First-principles data

[r²SCAN] Pt2PbGa2 in P63/mmc, hexagonal, on the lattice of Pt2PbSi2: mean NN distance = 2.567 Å, mean bond length between the Ga site and its 4 nearest neighbours = 2.526 Å